Simulation summary

- As4 F1 O6 Rb1 (space group No. 191): r²SCAN+rVV10 formation energy -1.51 eV/atom
- C13H10Br2N2O (space group No. 15): r²SCAN+rVV10 formation energy -0.09 eV/atom
- Pd5Pt5Au2 intermetallic (space group No. 2): DFT (r2SCAN) formation energy -0.01 eV/atom
- rubidium manganese oxide Rb3MnO3 (space group No. 14): r²SCAN+U formation energy -1.66 eV/atom
- ScTi5Fe6 intermetallic (space group No. 71): DFT (r2SCAN) formation energy -0.16 eV/atom
- Ba2 C1 Cl2 N2 (space group No. 12): r²SCAN+rVV10 formation energy -1.88 eV/atom
- PaNCl (space group Pmmn): r²SCAN+rVV10 formation energy -2.06 eV/atom
- Cu2 In1 S1 Se2 (space group No. 9): DFT (r2SCAN) formation energy -0.47 eV/atom
- hafnium rhenium silicide HfReSi (space group No. 189): DFT (r2SCAN) formation energy -0.84 eV/atom
- francium indium sulfide Fr3InS3 (space group No. 12): r²SCAN+rVV10 formation energy -1.26 eV/atom
- O6 Pm1 Sb1 Ti1 (space group No. 163): DFT (r2SCAN) formation energy -2.82 eV/atom
- As1 Cd1 P1 (space group No. 24): DFT (r2SCAN) formation energy -0.15 eV/atom